Relaxed structures from a DFT study of Re on Cd's site in CdTe (F-43m)

They can include metastable forms, forms that only their symmetry keeps from distorting, and reference structures, such as a clean host or a free molecule. Many lattices were held, and may come from another functional. Learned potentials proposed many of the starting structures, and made any amorphous part.

A supercell with the defect (107 Cd, 1 Re and 108 Te atoms, charge +1), relaxed in r2SCAN:
216
Lattice="0 0 19.6721 0 19.6724 0 -19.6724 0 0" pbc="T T T"
Cd 0.001 0.002 0.002
Cd -16.395 3.279 0
Cd -9.84 3.279 0
Cd -3.275 3.279 -0.001
Cd -13.116 6.555 0.004
Cd -6.557 6.561 0
Cd -16.393 9.837 0
Cd -9.834 9.837 0.004
Cd -13.115 13.115 0
Cd -6.559 13.116 0
Cd 0.001 13.115 -0.001
Cd -16.393 16.393 -0.001
Cd -3.281 16.393 0.002
Cd -6.557 19.669 0
Te -18.044 1.647 1.649
Te -11.476 1.642 1.642
Te -4.915 1.636 1.634
Te -14.745 4.91 1.65
Te -8.198 4.919 1.635
Te -1.64 4.915 1.642
Te -18.033 8.194 1.639
Te -11.469 8.19 1.646
Te -4.921 8.197 1.642
Te -14.752 11.474 1.641
Te -8.19 11.466 1.65
Te -1.643 11.477 1.638
Te -18.034 14.756 1.641
Te -11.473 14.755 1.64
Te -4.926 14.765 1.649
Te -14.755 18.037 1.639
Te -8.194 18.033 1.642
Te -1.645 18.038 1.645
Cd -16.398 0.002 3.277
Cd -3.283 0.004 3.281
Cd -13.096 3.282 3.298
Cd -6.557 3.278 3.254
Cd -0.021 3.275 3.298
Cd -16.392 6.556 3.277
Cd -9.831 6.552 3.282
Cd -3.27 6.568 3.269
Cd -19.67 9.841 3.274
Cd -13.113 9.834 3.28
Cd -6.562 9.817 3.298
Cd -16.394 13.115 3.278
Cd -9.835 13.113 3.277
Cd -3.282 13.119 3.276
Cd -13.12 16.391 3.275
Cd -6.554 16.414 3.298
Cd -0.002 16.395 3.28
Cd -9.846 19.664 3.27
Te -14.753 1.642 4.918
Te -8.192 1.644 4.907
Te -18.037 4.916 4.918
Te -4.922 4.914 4.906
Te -14.749 8.191 4.923
Te -1.639 8.199 4.917
Te -18.033 11.476 4.921
Te -11.47 11.47 4.923
Te -4.921 11.474 4.918
Te -14.755 14.754 4.921
Te -8.195 14.757 4.918
Te -1.645 14.759 4.923
Te -18.039 18.038 4.924
Te -11.477 18.033 4.917
Te -1.677 1.646 4.956
Te -11.438 4.91 4.956
Te -8.189 8.158 4.956
Te -4.925 18.07 4.956
Cd -19.665 6.568 6.548
Cd -3.271 9.847 6.548
Cd -9.846 16.385 6.548
Cd -13.126 19.664 6.548
Cd -6.598 0.017 6.576
Cd -0.003 0.004 6.562
Cd -9.818 3.239 6.577
Cd -16.396 3.28 6.553
Cd -3.298 3.318 6.576
Cd -6.518 6.537 6.577
Cd -13.112 6.553 6.561
Cd -16.391 9.838 6.558
Cd -9.832 9.833 6.561
Cd -13.117 13.112 6.559
Cd -6.558 13.116 6.553
Cd 0.001 13.118 6.559
Cd -16.398 16.392 6.559
Cd -3.283 16.396 6.562
Te -18.029 1.637 8.195
Te -11.489 1.644 8.201
Te -14.761 4.921 8.194
Te -1.627 4.914 8.201
Te -18.036 8.198 8.199
Te -11.438 8.158 8.203
Te -4.922 8.209 8.201
Te -14.745 11.465 8.204
Te -8.199 11.48 8.194
Te -1.639 11.474 8.199
Te -4.916 14.749 8.195
Te -18.043 14.763 8.204
Te -11.476 14.756 8.199
Te -14.753 18.032 8.199
Te -8.193 18.021 8.202
Te -1.676 18.069 8.204
Te -5.058 1.779 8.336
Te -8.055 4.774 8.34
Cd -9.819 0.02 9.797
Cd -19.649 3.279 9.837
Cd -13.142 3.28 9.835
Re -6.555 3.275 9.839
Cd -3.297 6.541 9.796
Cd -16.395 6.563 9.835
Cd -13.095 9.816 9.832
Cd -0.02 9.818 9.84
Cd -6.558 9.861 9.836
Cd -16.393 13.114 9.836
Cd -9.841 13.115 9.835
Cd -3.275 13.115 9.836
Cd -13.096 16.413 9.839
Cd -6.558 16.369 9.836
Cd -0.02 16.412 9.833
Cd -16.395 19.668 9.836
Cd -3.298 0.018 9.874
Cd -9.817 6.538 9.874
Te -8.057 1.778 11.336
Te -5.058 4.78 11.336
Te -14.761 1.638 11.478
Te -1.627 1.643 11.471
Te -18.028 4.922 11.478
Te -11.488 4.914 11.47
Te -14.752 8.197 11.473
Te -8.193 8.208 11.47
Te -1.677 8.161 11.469
Te -18.043 11.466 11.469
Te -11.475 11.473 11.472
Te -4.916 11.481 11.478
Te -8.2 14.749 11.478
Te -14.744 14.763 11.468
Te -1.639 14.756 11.474
Te -18.035 18.032 11.473
Te -4.923 18.021 11.471
Te -11.439 18.071 11.468
Cd -13.114 0.005 13.11
Cd -6.518 0.019 13.096
Cd -3.297 3.241 13.096
Cd -16.395 3.28 13.119
Cd -9.819 3.319 13.096
Cd -6.598 6.54 13.097
Cd -13.125 6.567 13.123
Cd -0.003 6.555 13.111
Cd -16.396 9.838 13.113
Cd -9.846 9.845 13.123
Cd -3.284 9.835 13.111
Cd -13.116 13.117 13.112
Cd -6.559 13.115 13.119
Cd 0.001 13.112 13.114
Cd -16.39 16.392 13.113
Cd -9.833 16.397 13.11
Cd -3.271 16.385 13.124
Cd -19.663 19.663 13.123
Te -11.439 1.647 14.717
Te -1.676 4.912 14.717
Te -18.038 8.192 14.75
Te -4.926 8.16 14.718
Te -1.645 11.471 14.75
Te -11.47 14.76 14.749
Te -14.749 18.038 14.749
Te -8.191 18.071 14.717
Te -18.036 1.642 14.754
Te -4.922 1.643 14.765
Te -14.753 4.916 14.755
Te -8.192 4.913 14.766
Te -11.476 8.197 14.755
Te -14.753 11.475 14.752
Te -8.195 11.473 14.754
Te -18.031 14.753 14.752
Te -4.922 14.757 14.754
Te -1.638 18.031 14.755
Cd -16.392 0.003 16.394
Cd -9.833 0.005 16.39
Cd -13.097 3.276 16.374
Cd -6.557 3.278 16.417
Cd -0.02 3.283 16.374
Cd -16.397 6.556 16.396
Cd -9.845 6.566 16.402
Cd -3.283 6.554 16.391
Cd -13.118 9.839 16.398
Cd -6.555 9.817 16.374
Cd -0.002 9.836 16.393
Cd -16.392 13.115 16.394
Cd -9.835 13.118 16.395
Cd -3.282 13.113 16.395
Cd -19.668 16.39 16.397
Cd -13.114 16.396 16.392
Cd -6.563 16.414 16.374
Cd -3.269 19.663 16.401
Te -14.745 1.647 18.023
Te -8.199 1.637 18.038
Te -1.639 1.641 18.03
Te -18.043 4.911 18.024
Te -11.476 4.915 18.031
Te -4.916 4.92 18.037
Te -14.754 8.193 18.034
Te -8.194 8.196 18.031
Te -1.646 8.192 18.028
Te -18.034 11.474 18.031
Te -11.472 11.475 18.034
Te -4.926 11.467 18.023
Te -14.752 14.756 18.032
Te -8.191 14.765 18.023
Te -1.642 14.754 18.033
Te -18.032 18.036 18.033
Te -11.471 18.04 18.028
Te -4.921 18.033 18.03
Cd -13.118 0.003 19.669
Cd 0 6.556 19.669
Cd -3.282 9.839 19.669
Cd -9.835 16.394 19.669
